Calculated properties

According to r²SCAN+U, CaCu3SnTc3O12 (R-3) has a gain of the lowest order found, collinear or not, over the try's own of 15.2 meV per magnetic atom, a gain of a non-collinear order with the crystal held of 16.8 meV per magnetic atom, an angle between the nearest spins that lie on no one line of 123 °, a gain of a non-collinear order over the lowest collinear one of 13.2 meV per magnetic atom, a gain of a non-coplanar order over the lowest flat or collinear one of 0.0 meV per magnetic atom and a lead of the lowest order, collinear or not, over parallel spins of 157 meV per magnetic atom.
At the r²SCAN+U level, triclinic RhMo₃O₁₂ (P1) shows a gain of the lowest order found, collinear or not, over the try's own of 3.4 meV per magnetic atom, a gain of a non-collinear order with the crystal held of 0.0 meV per magnetic atom, a gain of a non-collinear order over the lowest collinear one of 0.0 meV per magnetic atom, a gain of a non-coplanar order over the lowest flat or collinear one of 0.0 meV per magnetic atom, a lead of the lowest order, collinear or not, over parallel spins of 5 meV per magnetic atom and a magnetisation with spins free to turn of 0.00 T.
According to r²SCAN+U, trigonal Li₃MnAl₂NbO₇ (P3m1) has a gain of the lowest order found, collinear or not, over the try's own of 36.6 meV per magnetic atom, a gain of a non-collinear order with the crystal held of 55.4 meV per magnetic atom, an angle between the nearest spins that lie on no one line of 120 °, a gain of a non-collinear order over the lowest collinear one of 36.6 meV per magnetic atom, a gain of a non-coplanar order over the lowest flat or collinear one of 0.0 meV per magnetic atom and a lead of the lowest order, collinear or not, over parallel spins of 423 meV per magnetic atom.
According to r²SCAN+rVV10, Mg2FeO3(OH)2 (P63/mmc) has a gain of the lowest order found, collinear or not, over the try's own of 9.1 meV per magnetic atom, a gain of a non-collinear order with the crystal held of 11.2 meV per magnetic atom, an angle between the nearest spins that lie on no one line of 120 °, a gain of a non-collinear order over the lowest collinear one of 9.1 meV per magnetic atom, a gain of a non-coplanar order over the lowest flat or collinear one of 0.0 meV per magnetic atom and a lead of the lowest order, collinear or not, over parallel spins of 195 meV per magnetic atom.
At the r²SCAN+U level, trigonal CsFe₃W₂O₁₁ (P321) shows a gain of the lowest order found, collinear or not, over the try's own of 14.2 meV per magnetic atom, a gain of a non-collinear order with the crystal held of 18.2 meV per magnetic atom, an angle between the nearest spins that lie on no one line of 120 °, a gain of a non-collinear order over the lowest collinear one of 14.2 meV per magnetic atom, a gain of a non-coplanar order over the lowest flat or collinear one of 0.0 meV per magnetic atom and a lead of the lowest order, collinear or not, over parallel spins of 213 meV per magnetic atom.
At the r2SCAN level, trigonal MnScInAlO₆ (P3m1) shows a gain of the lowest order found, collinear or not, over the try's own of 12.8 meV per magnetic atom, a gain of a non-collinear order with the crystal held of 13.4 meV per magnetic atom, an angle between the nearest spins that lie on no one line of 120 °, a gain of a non-collinear order over the lowest collinear one of 12.8 meV per magnetic atom, a gain of a non-coplanar order over the lowest flat or collinear one of 0.0 meV per magnetic atom and a magnetisation with spins free to turn of 0.00 T.
At the r²SCAN+U level, rhombohedral Cu₃V₂O₈ (R3̄m) shows a gain of the lowest order found, collinear or not, over the try's own of 0.5 meV per magnetic atom, a gain of a non-collinear order with the crystal held of 0.7 meV per magnetic atom, an angle between the nearest spins that lie on no one line of 120 °, a gain of a non-collinear order over the lowest collinear one of 0.5 meV per magnetic atom, a gain of a non-coplanar order over the lowest flat or collinear one of 0.0 meV per magnetic atom and a lead of the lowest order, collinear or not, over parallel spins of 10 meV per magnetic atom.
At the r²SCAN+U level, FeScO3 (P63cm) shows a gain of the lowest order found, collinear or not, over the try's own of 13.6 meV per magnetic atom, a gain of a non-collinear order with the crystal held of 17.6 meV per magnetic atom, an angle between the nearest spins that lie on no one line of 120 °, a gain of a non-collinear order over the lowest collinear one of 13.6 meV per magnetic atom, a gain of a non-coplanar order over the lowest flat or collinear one of 0.0 meV per magnetic atom and a lead of the lowest order, collinear or not, over parallel spins of 192 meV per magnetic atom.
According to r²SCAN+U, Mg2Fe3SbO9 (P63/mcm) has a gain of the lowest order found, collinear or not, over the try's own of 18.3 meV per magnetic atom, a gain of a non-collinear order with the crystal held of 21.5 meV per magnetic atom, an angle between the nearest spins that lie on no one line of 120 °, a gain of a non-collinear order over the lowest collinear one of 17.5 meV per magnetic atom, a gain of a non-coplanar order over the lowest flat or collinear one of 0.0 meV per magnetic atom and a lead of the lowest order, collinear or not, over parallel spins of 258 meV per magnetic atom.
According to r2SCAN, trigonal SrGeIrO₆ (P312) has a gain of the lowest order found, collinear or not, over the try's own of 6.5 meV per magnetic atom, a gain of a non-collinear order with the crystal held of 5.8 meV per magnetic atom, an angle between the nearest spins that lie on no one line of 120 °, a gain of a non-collinear order over the lowest collinear one of 5.5 meV per magnetic atom, a gain of a non-coplanar order over the lowest flat or collinear one of 0.0 meV per magnetic atom and a magnetisation with spins free to turn of 0.00 T.
According to r²SCAN+U, Li4Mn9Fe2GeO16 (P-4m2) has a gain of the lowest order found, collinear or not, over the try's own of 17.7 meV per magnetic atom, a gain of a non-collinear order with the crystal held of 15.5 meV per magnetic atom, an angle between the nearest spins that lie on no one line of 122 °, a gain of a non-collinear order over the lowest collinear one of 17.7 meV per magnetic atom, a gain of a non-coplanar order over the lowest flat or collinear one of 0.0 meV per magnetic atom and a lead of the lowest order, collinear or not, over parallel spins of 196 meV per magnetic atom.
According to r²SCAN+U, FeMoO3 (P63/mmc) has a gain of the lowest order found, collinear or not, over the try's own of 0.0 meV per magnetic atom, a gain of a non-collinear order with the crystal held of 2.2 meV per magnetic atom, a gain of a non-collinear order over the lowest collinear one of 0.0 meV per magnetic atom, a gain of a non-coplanar order over the lowest flat or collinear one of 0.0 meV per magnetic atom, a lead of the lowest order, collinear or not, over parallel spins of 162 meV per magnetic atom and a magnetisation with spins free to turn of 0.00 T.
At the r2SCAN level, Ba2Ru2O7 (Ima2) shows a gain of the lowest order found, collinear or not, over the try's own of 0.0 meV per magnetic atom, a gain of a non-collinear order with the crystal held of 0.0 meV per magnetic atom, a gain of a non-collinear order over the lowest collinear one of 0.0 meV per magnetic atom, a gain of a non-coplanar order over the lowest flat or collinear one of 0.0 meV per magnetic atom, a lead of the lowest order, collinear or not, over parallel spins of 96 meV per magnetic atom and a magnetisation with spins free to turn of 0.00 T.
According to r²SCAN+U, hexagonal Cu₃FeRh₄O₉ (P6̄m2) has a gain of the lowest order found, collinear or not, over the try's own of 26.8 meV per magnetic atom, a gain of a non-collinear order with the crystal held of 26.6 meV per magnetic atom and a gain of a non-collinear order over the lowest collinear one of 22.9 meV per magnetic atom.
According to r²SCAN+U, tetragonal ZnMnO₂ (I4̄2m) has a gain of the lowest order found, collinear or not, over the try's own of 10.4 meV per magnetic atom, a gain of a non-collinear order with the crystal held of 11.0 meV per magnetic atom, an angle between the nearest spins that lie on no one line of 125 °, a gain of a non-collinear order over the lowest collinear one of 10.4 meV per magnetic atom, a gain of a non-coplanar order over the lowest flat or collinear one of 0.0 meV per magnetic atom and a lead of the lowest order, collinear or not, over parallel spins of 108 meV per magnetic atom.
At the r²SCAN+U level, hexagonal CuFeRh₂O₅ (P6̄m2) shows a gain of the lowest order found, collinear or not, over the try's own of 19.4 meV per magnetic atom, a gain of a non-collinear order with the crystal held of 24.0 meV per magnetic atom, an angle between the nearest spins that lie on no one line of 120 °, a gain of a non-collinear order over the lowest collinear one of 19.4 meV per magnetic atom, a gain of a non-coplanar order over the lowest flat or collinear one of 0.0 meV per magnetic atom and a magnetisation with spins free to turn of 0.00 T.